Crystal  Space group  System  Method  Result
CuCrO2  P6_3/mmc  +1.5% biaxial strain in the (0001) plane, other dimensions held  TM  net magnetization 0.75 μ_B/atom
C6FI2N3O6  C2  -  rVV10  volume per atom 15.9 Å³/atom
HfTiMo2O10  P-1  +1.6% uniaxial strain along [001]  DFT (PBEsol)  volume per atom 15.9 Å³/atom
Zr2GaB  R-3m  -0.5% biaxial strain in the (11-20) plane  SevenNet-l3i5 (machine-learned potential)  volume per atom 17.8 Å³/atom